HSE12 predicts that Ni4PtRh5 [P3m1, trigonal] (-3.6% [0001] uniaxial strain, lateral dimensions fixed) has a computed energy band gap of 0.00 eV.
HSE06 hybrid DFT gives ordered Cd0.25Hg0.25Zn0.5S [Fmm2, orthorhombic] a computed energy band gap of 2.05 eV.
MS2 gives Sn4Ge10SiC [P1] a computed energy band gap of 0.00 eV.
HSE06 hybrid DFT gives paramontroseite VO2 [Pnma] (-2% uniaxial strain along [001]) (remark: doubtful) a computed energy band gap of 0.87 eV. Experimentally, unstrained VO2 (phase not stated) has a band gap of 0.67 eV (semiconducting state, below transition).
r²SCAN+SOC predicts that YTiPt6 [P4/mmm] has a computed energy band gap of 0.00 eV.
rev-vdW-DF2 gives InSrN [P4/nmm, tetragonal] a computed energy band gap of 0.00 eV.
DFT (PBEsol) predicts that WIr4 [I4/m] has a computed energy band gap of 0.00 eV.
r2SCAN meta-GGA gives Pt2ZrLaGe2 [P-3m1, trigonal] (using the LaZrNi2Ge2 cell parameters) a computed energy band gap of 0.00 eV.
TM predicts that Ni7Pt [Cmmm, orthorhombic] (+2.4% equibiaxial strain in (001)) has a computed energy band gap of 0.00 eV.
optB88-vdW gives PbZnTe2 [R3m] (+1% biaxial strain in the (0001) plane) a computed energy band gap of 0.59 eV.
HSE06 hybrid DFT predicts that GaBr2 [Cm, monoclinic] has a computed energy band gap of 3.76 eV.
HSE06 hybrid DFT gives Ti2ZrGeO8 [Cm, monoclinic] a computed energy band gap of 4.07 eV.
HSE06 hybrid DFT gives TiMoTaO6 [P-31c] (-1.5% uniaxial strain along [11-20]) a computed energy band gap of 1.61 eV.
SG4 predicts that FeWV6 [Amm2, orthorhombic] (-0.5% equibiaxial strain in (001)) has a computed energy band gap of 0.00 eV.
r2SCAN meta-GGA predicts that PdZrF6 [R-3] has a computed energy band gap of 0.00 eV.
DFT (PBEsol) predicts that SnCd2Se3S [Cm, monoclinic] (+3.6% axial strain in the [001] direction) has a computed energy band gap of 0.93 eV.